DFT results

Crystal & Symmetry & Functional & Electronic density of states near the Fermi level (within about 0.2 eV) [states/eV per atom] & avg. Fermi velocity v$_F$ [10⁵ m/s] & Modulus of rigidity (Hill average) [GPa] & Modulus of elasticity (Hill average) [GPa] & Second-order elastic constant C$_{11}$ [GPa] & Second-order elastic constant C$_{12}$ [GPa] \\
\hline
BaAuCu & P-6m2 & PBEsol & 0.410 & 5.468 & 20.52 & 54.42 & 90.97 & 52.61 \\